Cs₂Pd₃Se₄ (space group Fmmm) was studied in r2SCAN, where its crystal density equals 5.63 g/cm^3, its energy above the convex hull of competing phases equals -84 meV per atom and its atomisation energy per atom equals 3.51 eV/atom.

Within r2SCAN, Ir₃W (space group Pmmn) is found to have a crystal density of 21.80 g/cm^3, an energy above the convex hull of competing phases of 28 meV per atom, an atomisation energy per atom of 7.67 eV/atom and a total DOS at the Fermi energy of 0.53 per eV per atom.

AsH₄Si₂ (space group R-3) was studied in r2SCAN, where its crystal density equals 1.80 g/cm^3, its energy above the convex hull of competing phases equals 23 meV per atom and its atomisation energy per atom equals 3.09 eV/atom.

Within r2SCAN, Hf4Ge4Si4H (space group Cm) (no spin) is found to have a crystal density of 8.96 g/cm^3, an atomisation energy per atom of 5.14 eV/atom and a total DOS at the Fermi energy of 0.287 per eV per atom.

Ir₂O₆Sc (space group P-31m) was studied in r2SCAN, where its crystal density equals 8.56 g/cm^3, its energy above the convex hull of competing phases equals 110 meV per atom, its atomisation energy per atom equals 5.52 eV/atom and its total DOS at the Fermi energy equals 0.45 per eV per atom.

Within r2SCAN, ReSiB (space group I4mm) is found to have a crystal density of 11.40 g/cm^3, an energy above the convex hull of competing phases of 303 meV per atom, an atomisation energy per atom of 6.25 eV/atom and a total DOS at the Fermi energy of 0.07 per eV per atom.

cadmium zirconate (space group Pna2₁) was studied in r2SCAN, where its crystal density equals 6.61 g/cm^3 and its atomisation energy per atom equals 5.77 eV/atom.

La12Pd24Zn8Ga (space group Pm-3m) was studied in r2SCAN, where its crystal density equals 8.74 g/cm^3, its energy above the convex hull of competing phases equals 32 meV per atom, its atomisation energy per atom equals 4.35 eV/atom and its total DOS at the Fermi energy equals 0.33 per eV per atom.

Within SCAN, GeNaO₅Ta (space group C2/c) is found to have a crystal density of 5.83 g/cm^3.

Ga₁₆NiO₄₀Sn₇ (space group Pmm2) was studied in PBEsol, where its crystal density equals 5.84 g/cm^3 and its energy above the convex hull of competing phases equals 83 meV per atom.

BiCu16Hg7InSi7Te32 (space group P-42m) was studied in HSEsol, where its crystal density equals 6.52 g/cm^3 and its energy above the convex hull of competing phases equals 27 meV per atom.

Within HSE06, CGe₁₁Mn₁₁NaO₃₆ (space group P1) is found to have a crystal density of 4.73 g/cm^3 and an energy above the convex hull of competing phases of 48 meV per atom.

Within r2SCAN, CaHg₂O₂ (space group C2/m) is found to have a crystal density of 8.35 g/cm^3, an energy above the convex hull of competing phases of 29 meV per atom and an atomisation energy per atom of 3.25 eV/atom.

Within r2SCAN, Ca₃Cu₄N₄Sr (space group Imm2) is found to have a crystal density of 4.30 g/cm^3, an energy above the convex hull of competing phases of 18 meV per atom and an atomisation energy per atom of 4.18 eV/atom.

Al₂Si₂Th (space group P-3m1) was studied in r2SCAN, where its crystal density equals 5.42 g/cm^3, its energy above the convex hull of competing phases equals 35 meV per atom, its atomisation energy per atom equals 4.84 eV/atom and its total DOS at the Fermi energy equals 0.47 per eV per atom.

Within r2SCAN, B₂Mo₃ (space group P4/mbm) is found to have a crystal density of 9.04 g/cm^3, an energy above the convex hull of competing phases of 19 meV per atom, an atomisation energy per atom of 6.24 eV/atom and a total DOS at the Fermi energy of 0.47 per eV per atom. Experiment gives it a density of 9.07 g/cm³ (tetragonal, theoretical density).

AlCuPd₂ (space group I4/mmm) was studied in r2SCAN, where its crystal density equals 9.28 g/cm^3, its energy above the convex hull of competing phases equals -19 meV per atom, its atomisation energy per atom equals 4.56 eV/atom and its total DOS at the Fermi energy equals 0.23 per eV per atom.

Within LDA, Hf₆N₁₂ScZr₃ (space group P2/m) is found to have a crystal density of 9.66 g/cm^3, an energy above the convex hull of competing phases of 24 meV per atom and a total DOS at the Fermi energy of 0.24 per eV per atom.

Within r2SCAN+rVV10, Ba₈Cu₈KP₈ (space group P-3m1) is found to have a crystal density of 5.11 g/cm^3, an energy above the convex hull of competing phases of 34 meV per atom, an atomisation energy per atom of 4.03 eV/atom and a total DOS at the Fermi energy of 0.17 per eV per atom.

YCuTe2 (space group P-3m1) was studied in r2SCAN+rVV10, where its crystal density equals 5.98 g/cm^3, its energy above the convex hull of competing phases equals 101 meV per atom and its atomisation energy per atom equals 4.35 eV/atom.

O₂₄Ti₉W₂ (space group C222) was studied in r2SCAN+U, where its crystal density equals 4.69 g/cm^3 and its energy above the convex hull of competing phases equals 41 meV per atom.

Within r2SCAN, Ir₆ReSc (space group Fm-3m) is found to have a crystal density of 19.77 g/cm^3, an energy above the convex hull of competing phases of -37 meV per atom, an atomisation energy per atom of 7.27 eV/atom and a total DOS at the Fermi energy of 0.64 per eV per atom.

BaBe₄N₄Sr (space group I4/mcm) was studied in r2SCAN+rVV10, where its crystal density equals 4.17 g/cm^3, its energy above the convex hull of competing phases equals 12 meV per atom and its atomisation energy per atom equals 5.10 eV/atom.

InTa₈Te (space group P4/nmm) was studied in r2SCAN+rVV10, where its crystal density equals 14.57 g/cm^3, its energy above the convex hull of competing phases equals 17 meV per atom, its atomisation energy per atom equals 7.26 eV/atom and its total DOS at the Fermi energy equals 0.67 per eV per atom.